Al4TeSeS2 (space group P3m1) (+1.5% biaxial strain in the (0001) plane) was studied in SevenNet-l3i5+D3(BJ) (machine-learned potential), where its E_strained − E_unstrained equals 3.324 meV atom⁻¹ and its mean in-plane stress σ_∥ (positive = tensile) equals 1.415 GPa. RbMoRuAs2 (space group I-4m2) (+2.4% uniaxial strain along [110], other dimensions held) was studied in PBEsol, where its DOS near E_F (about ±0.2 eV) equals 0.635 states/eV per atom. Within PBEsol, monoclinic HfO2 (space group P21/c) (at 5 GPa) is found to have a m_e* of 1.21 m_0. Within PBEsol, LiNiO2 (space group P4/mmm) is found to have a DOS near E_F (about ±0.2 eV) of 0.689 states/eV per atom, a Fermi-surface average of v_F of 3.545 10⁵ m/s and a maximum local spin moment of 0.000 Bohr magnetons. Within PBEsol, a nanosheet of BiPS3 is found to have an E_vac − E_VBM of 5.58 eV. GeSSe (space group P3m1) was studied in LDA, where its V/N equals 20.0 A^3/atom. Within LDA, WMo3Se8 (space group P-6m2) is found to have a m_e* of 0.62 m_0. Within PBE, Mo (space group Im-3m) is found to have a DOS near E_F (about ±0.2 eV) of 0.635 states/eV per atom and a Fermi-surface average of v_F of 7.661 10⁵ m/s. Within PBEsol+SOC, AuCuSn2 (space group P-3m1) (+3.6% uniaxial strain along [0001]) is found to have a DOS near E_F (about ±0.2 eV) of 0.331 states/eV per atom and a Fermi-surface average of v_F of 11.01 10⁵ m/s. Within optB88-vdW, Na3Bi (space group Fm-3m) is found to have a V/N of 27.5 A^3/atom. CoNiI4 (space group C2/m) was studied in rev-vdW-DF2, where its shortest Co–neighbor distance in the first coordination shell equals 2.641 angstrom and its maximum first-shell Co–neighbour separation r_max equals 2.668 angstrom. B3N2P (space group P-6m2) was studied in LDA (remark: doubtful: the gap is so narrow that the bands may be crossed or inverted), where its calculated band gap E_g equals 0.05 eV. In3GaSbBi3 (space group Pmm2) was studied in PBEsol, where its cell length a equals 4.817 angstrom, its cell length b equals 4.824 angstrom, its c-axis length equals 9.583 angstrom, its density equals 8.672 g cm⁻³, its mean nearest-neighbor separation equals 3.054 angstrom and its shortest Bi–neighbor distance in the first coordination shell equals 3.052 angstrom. KFeVO4 (space group Cmcm) was studied in PBE+U, where its V/N equals 14.4 A^3/atom. In5Sb4Bi (space group R3m) (+2.4% biaxial strain in the (0001) plane, other dimensions held) was studied in PBEsol, where its mean nearest-neighbor separation equals 2.864 angstrom, its shortest In–neighbor distance in the first coordination shell equals 2.853 angstrom and its maximum first-shell In–neighbour separation r_max equals 2.930 angstrom. 4H diamond (C) (space group P63/mmc) was studied in GW (G0W0 from PBEsol), where its calculated band gap E_g equals 5.82 eV. When C (diamond II, Fd-3m) is measured, the band gap is 5.47 eV. Within PBEsol, Nb2Ru3Co3 (space group P-4m2) (+1% uniaxial strain along [100]) is found to have a V/N of 13.0 A^3/atom. RuPd2Co3Si3 (space group Amm2) was studied in PBEsol, where its DOS near E_F (about ±0.2 eV) equals 0.878 states/eV per atom, its spin polarisation of the electronic states near the Fermi level equals -30.19 % and its maximum local spin moment equals 0.789 Bohr magnetons. BaSnZr2O6 (space group P4/mmm) was studied in PBE+U, where its V/N equals 14.9 A^3/atom. half-Heusler LiMgAs (+1.5% uniaxial strain along [001], other dimensions held) was studied in PBE (remark: without LO-TO splitting), where its ω_max(Γ) equals 310 1/cm. In3GaO6 (space group R3) (-1.2% biaxial strain in the (0001) plane) was studied in PBE, where its (0001) out-of-plane strain equals 1.122 %. Al2GaAs3 (space group I-4m2) (+3% biaxial strain in the (110) plane, other dimensions held) was studied in SevenNet-l3i5 (machine-learned potential), where its E_strained − E_unstrained equals 17.80 meV atom⁻¹ and its mean in-plane stress σ_∥ (positive = tensile) equals 3.788 GPa. Within PBE+D3, CsICl2 (space group R-3m) (+4.5% shear strain between [0001] and [1-100]) (remark: without LO-TO splitting) is found to have an ω_max(Γ) of 248 1/cm. Al2PSb (space group P3m1) (-1.5% uniaxial strain along [11-20]) was studied in r2SCAN (remark: without LO-TO splitting), where its ω_max(Γ) equals 417 1/cm.